compound & space group & case & theory & remark & result \\
\hline
Al$_3$Cu$_2$ & P$\bar{3}$m1, #164 & Al monovacancy & r²SCAN & this method missed its lab check on diffusion in compounds; its lowest form is Cu vacancy plus Cu on Al's site & migration barrier in the basal plane 0.90 eV; activation enthalpy of diffusion perpendicular to c, ΔH$_f$ + ΔH$_m$, at stoichiometry and 300 °C 1.29 eV; activation energy for basal migration, measured from the lowest-lying metastable configuration on the path 0.80 eV; migration barrier along c 0.91 eV; activation energy for diffusion along c (formation + migration), stoichiometric crystal at 300 °C 1.30 eV; E$_m$ (∥ c) from the lowest metastable minimum on the path 0.82 eV \\
W & Im-3m & F migration by the interstitial mechanism, path: the lowest for long-range travel & r²SCAN & - & diffusion barrier 0.37 eV \\